First-principles data

formula  symmetry  theory  remark  formation energy per atom [eV atom⁻¹]
CaSrGe  F-43m  DFT-HSE06  doubtful: it includes the strain energy of another functional's geometry  -0.59
cubic SrLaAgCu  F-43m, cubic  PET-OMat-S (machine-learned potential)  -  -0.15
Rh2Ge  P-62m  DFT-HSE06  doubtful: it includes the strain energy of another functional's geometry  -0.54
rhombohedral In3Ga2As2Bi3  R3m, rhombohedral  r2SCAN+SOC  doubtful: it includes the strain energy of another functional's geometry  -0.14
tetragonal Ti3W2Ru  P4/mmm, tetragonal  DFT-HSE06  -  -0.22
tetragonal ScPd2Si2  I4/mmm, tetragonal  DFT-HSE06  -  -0.95
HfTiGe2Si2  C2  WC  doubtful: it includes the strain energy of another functional's geometry  -0.52
trigonal NaPbIrH6  P3m1, trigonal  PET-OMAD-S (machine-learned potential)  -  -0.17
tetragonal Au2AgSn  P4/mmm, tetragonal  OFR2  -  -0.06
triclinic ordered RbSbS0.5TeSe0.5  P1, triclinic  AM05  -  -0.63
tetragonal Ca2Sn2SiP  P4mm, tetragonal  DFT-r2SCAN  -  -0.51
TiRu4Al3  P4/mmm  DFT-PBEsol  -  -0.70
orthorhombic In4AlP4Bi  Imm2, orthorhombic  DFT-HSE06  doubtful: it includes the strain energy of another functional's geometry  -0.29
Zr4Ni4AlGaSb2  I-4  SCAN  doubtful: it includes the strain energy of another functional's geometry  -0.84
cubic MgNbRuIr  F-43m, cubic  DFT-r2SCAN  -  -0.56
monoclinic ordered WAl0.5Ga0.5S4  Cm, monoclinic  SevenNet-0 (machine-learned potential)  -  -0.58
orthorhombic ordered In0.5Al0.5As0.5P0.5  P2221, orthorhombic  DFT-PBEsol  -  -0.34
quaternary Heusler MnCoNiSn  F-43m  DFT-r2SCAN  -  -0.23
monoclinic Hf2SnTe3H6  Cm, monoclinic  DFT-PBEsol  -  -0.21
orthorhombic FeBi2  Pnnm, orthorhombic  MACE-MPA-0 (machine-learned potential)  doubtful: it relaxed to a cell whose proportions differ from the given one's by over 8%  0.26
rhombohedral Hf2V3Co  R-3m, rhombohedral  DFT-PBEsol  -  -0.20
rhombohedral Mg4Rh3Ir  R-3m, rhombohedral  revTPSS  -  -0.31
ZrNbCSn  P-3m1  PET-MAD-S 1.6 (machine-learned potential)  -  -0.71
trigonal TlMgGaCl6  P312, trigonal  r2SCAN+SOC  -  -1.55
rhombohedral ScCuS2  R-3m, rhombohedral  PET-OMAD-S (machine-learned potential)  -  -1.21
cubic MgScPtAg  F-43m, cubic  DFT-r2SCAN  -  -0.74
orthorhombic ordered In0.25Ga0.25Al0.5P  Amm2, orthorhombic  DFT-r2SCAN  -  -0.57
triclinic GaPSSe3  P1, triclinic  PET-MAD-S 1.6 (machine-learned potential)  -  -0.41
cubic ordered Mg0.25Cd0.75S  P-43m, cubic  DFT (LDA)  -  -0.90
tetragonal Zr2AuGa  P4/mmm, tetragonal  AM05  -  -0.59
rhombohedral ordered GaP0.4As0.2Sb0.4  R3m, rhombohedral  r2SCAN+D4  doubtful: it includes the strain energy of another functional's geometry  -0.31
CaCu2InS4  I-42m  PET-MAD-S 1.6 (machine-learned potential)  -  -0.93